Simulation summary

r²SCAN predicts that Ni3Ru2Ir4 [C2/m] has a zz component of the Ru electric-field-gradient tensor in its principal axis system of 2.94 ×10²¹ V/m², an asymmetry parameter of the electric field gradient at Ru of 0.98, a Ru NQCC (absolute value) of 32.7 MHz and a highest NQR transition frequency for Ru of 8.69 MHz. r²SCAN gives ordered Mg0.5Zn0.5Pd [P4/mmm] a zz component of the Mg electric-field-gradient tensor in its principal axis system of -0.42 ×10²¹ V/m², an asymmetry parameter of the electric field gradient at Mg of 0.00, a Mg NQCC (absolute value) of 2.02 MHz, a highest NQR transition frequency for Mg of 0.607 MHz, a zz component of the Pd electric-field-gradient tensor in its principal axis system of 3.74 ×10²¹ V/m² and an asymmetry parameter of the electric field gradient at Pd of 0.00. r²SCAN gives CuMg2GaS4 [I-42m] a zz component of the S electric-field-gradient tensor in its principal axis system of 8.18 ×10²¹ V/m², an asymmetry parameter of the electric field gradient at S of 0.34, a S NQCC (absolute value) of 13.7 MHz and a highest NQR transition frequency for S of 7.00 MHz. r²SCAN gives BaCm(PO4)2 [C2/c] a zz component of the Ba electric-field-gradient tensor in its principal axis system of -9.43 ×10²¹ V/m², an asymmetry parameter of the electric field gradient at Ba of 0.36, a Ba NQCC (absolute value) of 53.8 MHz, a highest NQR transition frequency for Ba of 27.5 MHz, a zz component of the P electric-field-gradient tensor in its principal axis system of -0.77 ×10²¹ V/m² and an asymmetry parameter of the electric field gradient at P of 0.95. r²SCAN gives BaPtF6 [R-3m] a zz component of the Ba electric-field-gradient tensor in its principal axis system of 1.68 ×10²¹ V/m², an asymmetry parameter of the electric field gradient at Ba of 0.00, a Ba NQCC (absolute value) of 9.60 MHz, a highest NQR transition frequency for Ba of 4.80 MHz, a zz component of the F electric-field-gradient tensor in its principal axis system of 21.2 ×10²¹ V/m² and an asymmetry parameter of the electric field gradient at F of 0.18. r²SCAN gives Ca2Mg6Zn [C2/m] a zz component of the Ca electric-field-gradient tensor in its principal axis system of -0.41 ×10²¹ V/m², an asymmetry parameter of the electric field gradient at Ca of 0.97, a Ca NQCC (absolute value) of 0.402 MHz, a highest NQR transition frequency for Ca of 0.077 MHz, a zz component of the Zn electric-field-gradient tensor in its principal axis system of -1.96 ×10²¹ V/m² and an asymmetry parameter of the electric field gradient at Zn of 0.62. r²SCAN predicts that CaY2Al9 [R-3m] has a zz component of the Ca electric-field-gradient tensor in its principal axis system of 0.25 ×10²¹ V/m², an asymmetry parameter of the electric field gradient at Ca of 0.00, a Ca NQCC (absolute value) of 0.248 MHz, a highest NQR transition frequency for Ca of 0.053 MHz, a zz component of the Y electric-field-gradient tensor in its principal axis system of 2.47 ×10²¹ V/m² and an asymmetry parameter of the electric field gradient at Y of 0.00. r2SCAN+U predicts that Ac2ZnCoO6 [R-3] has a zz component of the Zn electric-field-gradient tensor in its principal axis system of 0.161 ×10²¹ V/m², an asymmetry parameter of the electric field gradient at Zn of 0.33, a Zn NQCC (absolute value) of 0.476 MHz, a highest NQR transition frequency for Zn of 0.140 MHz, a zz component of the Co electric-field-gradient tensor in its principal axis system of 14.2 ×10²¹ V/m² and an asymmetry parameter of the electric field gradient at Co of 0.02. r²SCAN predicts that ordered CaMg0.5Zn1.5 [R-3m] has a zz component of the Ca electric-field-gradient tensor in its principal axis system of 0.56 ×10²¹ V/m², an asymmetry parameter of the electric field gradient at Ca of 0.00, a Ca NQCC (absolute value) of 0.553 MHz, a highest NQR transition frequency for Ca of 0.118 MHz, a zz component of the Mg electric-field-gradient tensor in its principal axis system of -0.22 ×10²¹ V/m² and an asymmetry parameter of the electric field gradient at Mg of 0.00. r²SCAN gives RbYbZrF7 [Cmcm] a zz component of the Rb electric-field-gradient tensor in its principal axis system of -4.49 ×10²¹ V/m², an asymmetry parameter of the electric field gradient at Rb of 0.57, a Rb NQCC (absolute value) of 14.5 MHz, a highest NQR transition frequency for Rb of 7.62 MHz, a zz component of the Zr electric-field-gradient tensor in its principal axis system of -2.13 ×10²¹ V/m² and an asymmetry parameter of the electric field gradient at Zr of 0.14. r²SCAN predicts that Ag2MgF8 [P21/c] has a zz component of the Ag electric-field-gradient tensor in its principal axis system of -23.6 ×10²¹ V/m², an asymmetry parameter of the electric field gradient at Ag of 0.09, a zz component of the Mg electric-field-gradient tensor in its principal axis system of -0.81 ×10²¹ V/m², an asymmetry parameter of the electric field gradient at Mg of 0.52, a Mg NQCC (absolute value) of 3.89 MHz and a highest NQR transition frequency for Mg of 1.11 MHz. r²SCAN predicts that Cr5Te2Se6 [C2/m] has a zz component of the Te electric-field-gradient tensor in its principal axis system of 11.5 ×10²¹ V/m² and an asymmetry parameter of the electric field gradient at Te of 0.72. r2SCAN+rVV10 gives TlAgHgS2 [C2/m] a zz component of the Tl electric-field-gradient tensor in its principal axis system of 4.93 ×10²¹ V/m², an asymmetry parameter of the electric field gradient at Tl of 0.59, a zz component of the Ag electric-field-gradient tensor in its principal axis system of 20.0 ×10²¹ V/m² and an asymmetry parameter of the electric field gradient at Ag of 0.24. r2SCAN+rVV10 gives HgCdSe2 [P-4m2] a zz component of the Cd electric-field-gradient tensor in its principal axis system of 0.50 ×10²¹ V/m², an asymmetry parameter of the electric field gradient at Cd of 0.00, a zz component of the Se electric-field-gradient tensor in its principal axis system of 5.55 ×10²¹ V/m² and an asymmetry parameter of the electric field gradient at Se of 0.97. r²SCAN gives CrMnGaC [P63mc] a zz component of the C electric-field-gradient tensor in its principal axis system of 0.63 ×10²¹ V/m² and an asymmetry parameter of the electric field gradient at C of 0.00. r²SCAN predicts that Sr2SeO5 [I4mm] has a zz component of the Sr electric-field-gradient tensor in its principal axis system of 2.35 ×10²¹ V/m², an asymmetry parameter of the electric field gradient at Sr of 0.56, a Sr NQCC (absolute value) of 17.3 MHz, a highest NQR transition frequency for Sr of 2.82 MHz, a zz component of the Se electric-field-gradient tensor in its principal axis system of -1.11 ×10²¹ V/m² and an asymmetry parameter of the electric field gradient at Se of 0.00. r²SCAN gives ordered Sr0.5Ca0.5Pd [P4/mmm] a zz component of the Sr electric-field-gradient tensor in its principal axis system of 2.13 ×10²¹ V/m², an asymmetry parameter of the electric field gradient at Sr of 0.00, a Sr NQCC (absolute value) of 15.7 MHz, a highest NQR transition frequency for Sr of 2.61 MHz, a zz component of the Ca electric-field-gradient tensor in its principal axis system of -0.62 ×10²¹ V/m² and an asymmetry parameter of the electric field gradient at Ca of 0.00. r²SCAN gives NiPd3Ge4 [Pm] a zz component of the Ni electric-field-gradient tensor in its principal axis system of -1.17 ×10²¹ V/m², an asymmetry parameter of the electric field gradient at Ni of 0.36, a Ni NQCC (absolute value) of 4.59 MHz and a highest NQR transition frequency for Ni of 2.34 MHz. r²SCAN gives Sr2AcSbO6 [P21/c] a zz component of the Sr electric-field-gradient tensor in its principal axis system of -5.89 ×10²¹ V/m², an asymmetry parameter of the electric field gradient at Sr of 0.39, a Sr NQCC (absolute value) of 43.4 MHz, a highest NQR transition frequency for Sr of 7.15 MHz, a zz component of the Ac electric-field-gradient tensor in its principal axis system of 14.3 ×10²¹ V/m² and an asymmetry parameter of the electric field gradient at Ac of 0.98. r²SCAN gives Na3La2YS6 [C2/m] a zz component of the La electric-field-gradient tensor in its principal axis system of 5.32 ×10²¹ V/m², an asymmetry parameter of the electric field gradient at La of 0.08, a La NQCC (absolute value) of 26.5 MHz, a highest NQR transition frequency for La of 5.68 MHz, a zz component of the Y electric-field-gradient tensor in its principal axis system of 1.24 ×10²¹ V/m² and an asymmetry parameter of the electric field gradient at Y of 0.38. r2SCAN+rVV10 predicts that RbAgCeBr6 [P-31c] has a zz component of the Br electric-field-gradient tensor in its principal axis system of -9.08 ×10²¹ V/m², an asymmetry parameter of the electric field gradient at Br of 0.15, a Br NQCC (absolute value) of 67.8 MHz and a highest NQR transition frequency for Br of 34.0 MHz. r2SCAN+rVV10 gives Ba2ScInS5 [Cmc21] a zz component of the Sc electric-field-gradient tensor in its principal axis system of 1.46 ×10²¹ V/m², an asymmetry parameter of the electric field gradient at Sc of 0.06, a Sc NQCC (absolute value) of 7.78 MHz, a highest NQR transition frequency for Sc of 1.67 MHz, a zz component of the In electric-field-gradient tensor in its principal axis system of 11.1 ×10²¹ V/m² and an asymmetry parameter of the electric field gradient at In of 0.76. r²SCAN gives NiPdTe [Pnma] a zz component of the Ni electric-field-gradient tensor in its principal axis system of -2.43 ×10²¹ V/m², an asymmetry parameter of the electric field gradient at Ni of 0.56, a Ni NQCC (absolute value) of 9.53 MHz, a highest NQR transition frequency for Ni of 5.00 MHz, a zz component of the Pd electric-field-gradient tensor in its principal axis system of -2.10 ×10²¹ V/m² and an asymmetry parameter of the electric field gradient at Pd of 0.44. r2SCAN+U gives Ba2MgFe2B2P4O18 [P-1] a zz component of the Ba electric-field-gradient tensor in its principal axis system of -6.96 ×10²¹ V/m², an asymmetry parameter of the electric field gradient at Ba of 0.86, a Ba NQCC (absolute value) of 39.7 MHz, a highest NQR transition frequency for Ba of 22.2 MHz, a zz component of the Mg electric-field-gradient tensor in its principal axis system of 5.74 ×10²¹ V/m² and an asymmetry parameter of the electric field gradient at Mg of 0.60.